Calculated properties

r2SCAN+rVV10 predicts that PdGe2 (Pnnm) has an E_form of -0.20 eV per atom. PBEsol predicts that InAl2P2N (I-4m2) has a K_0 of 98 GPa. r2SCAN+D3(BJ) gives OsOBr2 (Immm) a calculated density of 7.255 g/cc, an average distance from each atom to its closest neighbor of 2.192 angstrom, a cell length a of 3.698 angstrom, a lattice constant b of 3.768 angstrom, a lattice parameter c of 12.02 angstrom and a mean distance d_avg of the 2 nearest atoms from the Br site of 2.535 angstrom. r2SCAN predicts that Ta4W2Ti3 (P-3m1) (in the Ta4W2Mo3 lattice) has an electrical resistivity at 300 K of 43.2 micro-ohm cm.